Calculated properties

HSE06 on r2SCAN+rVV10 geometries run on freestanding ZrO2 membrane with (100) faces and 6 cation layers, derived from the antipolar orthorhombic Pbca polymorph, Miller indices referred to a 10.1 × 5.3 × 5.1 Å cell, 1 H2O adsorbed per 27 Å² surface cell on each side (remark: not checked against measurements; sensitive to the arrangement of H; the k-mesh can miss a band edge) finished: depth of the bulk conduction band minimum below the mean vacuum level of the two faces = 2.34 eV
one-shot HSE06 on r2SCAN+rVV10 orbitals and geometries run on free-standing (111) slab of polar orthorhombic (Pca21) Hf0.5Zr0.5O2 with 5 cation layers, clean slab, biaxial strain of -1.5%, polar axis along c, alternating Hf/Zr layers (remark: not checked against measurements; the k-mesh can miss a band edge) finished: bulk-based EA of the positively polarized surface = 1.24 eV, EA (bulk band edge, negative polar face) = 3.40 eV
HSE06 on r2SCAN+rVV10 geometries run on freestanding HfO2 membrane with (100) faces and 6 cation layers, derived from the antipolar orthorhombic Pbca polymorph, 2 oxygen per 26 Å² of each face exchanged for 2 fluorine apiece, indices for lattice parameters 10.0, 5.2 and 5.0 Å (remark: not checked against measurements; the k-mesh can miss a band edge) finished: depth of the bulk conduction band minimum below the mean vacuum level of the two faces = 2.59 eV